Simulation summary

LiAlO2 (P41212) by LDA -> electron effective mass m* 0.48 mₑ
Rb$_{2}$CaSnCl$_{5}$Br (Amm2) by LDA -> electron effective mass m* 0.58 mₑ
CdInAlO$_{4}$ (Imma) by r²SCAN -> electron effective mass m* 0.26 mₑ
γ-InSe (R3m), sheet, 3 layers by rev-vdW-DF2 -> electron effective mass m* 0.13 mₑ